compound	space group	method	result
Sr6Ag3Fe5O10Se4	C222	r2SCAN	average Bader volume of Ag 18.6 Å^3; average Bader volume of Sr 16.7 Å^3; average Bader volume of Fe 9.5 Å^3; average Bader volume of O 13.3 Å^3; average Bader volume of Se 27.9 Å^3
BaSrAuIn	Amm2	r2SCAN	average Bader volume of Ba 32.6 Å^3; average Bader volume of Sr 24.2 Å^3; average Bader volume of Au 42.1 Å^3; average Bader volume of In 42.8 Å^3
Hf4O	Fdd2	r2SCAN	average Bader volume of Hf 20.4 Å^3; average Bader volume of O 9.8 Å^3
SrScPd2Al	I-4m2	r2SCAN	average Bader volume of Sr 19.5 Å^3; average Bader volume of Sc 12.2 Å^3; average Bader volume of Pd 31.6 Å^3; average Bader volume of Al 13.9 Å^3
ScCu4ZnGa2	R-3m	r2SCAN	average Bader volume of Sc 10.9 Å^3; average Bader volume of Cu 14.5 Å^3; average Bader volume of Zn 12.3 Å^3; average Bader volume of Ga 15.7 Å^3
Ag4TeSe	C2/c	r2SCAN	average Bader volume of Ag 20.1 Å^3; average Bader volume of Te 28.9 Å^3; average Bader volume of Se 24.0 Å^3
YCo2AsN	Cmcm	r2SCAN	average Bader volume of Y 13.4 Å^3; average Bader volume of Co 11.6 Å^3; average Bader volume of As 17.7 Å^3; average Bader volume of N 12.3 Å^3
HfCo2Cu	P4/mmm	r2SCAN	average Bader volume of Hf 12.1 Å^3; average Bader volume of Co 13.1 Å^3; average Bader volume of Cu 12.9 Å^3
Ti5ZnSb3	P63/mcm	r2SCAN	average Bader volume of Ti 11.9 Å^3; average Bader volume of Zn 17.4 Å^3; average Bader volume of Sb 27.5 Å^3
Sc8Co2Ag	Imm2	r2SCAN	average Bader volume of Sc 14.1 Å^3; average Bader volume of Co 36.1 Å^3; average Bader volume of Ag 37.6 Å^3
CaMgAu4	C2/m	r2SCAN	average Bader volume of Ca 12.6 Å^3; average Bader volume of Mg 5.7 Å^3; average Bader volume of Au 25.0 Å^3
ZrCrFe	C2/m	r2SCAN	average Bader volume of Zr 15.1 Å^3; average Bader volume of Cr 15.1 Å^3; average Bader volume of Fe 16.6 Å^3
Cs2ZrTe3	Cmcm	r²SCAN+rVV10	average Bader volume of Cs 41.9 Å^3; average Bader volume of Zr 16.7 Å^3; average Bader volume of Te 54.8 Å^3
ZrCu3Zn2	P63/mmc	r2SCAN	average Bader volume of Zr 14.4 Å^3; average Bader volume of Cu 14.4 Å^3; average Bader volume of Zn 13.8 Å^3
Mn2Pd4AlSn	R-3m	r2SCAN	average Bader volume of Mn 11.2 Å^3; average Bader volume of Pd 19.1 Å^3; average Bader volume of Al 7.4 Å^3; average Bader volume of Sn 17.3 Å^3
La4Sb2N2S	C2/m	r²SCAN+rVV10	average Bader volume of La 23.2 Å^3; average Bader volume of Sb 45.4 Å^3; average Bader volume of N 17.0 Å^3; average Bader volume of S 26.7 Å^3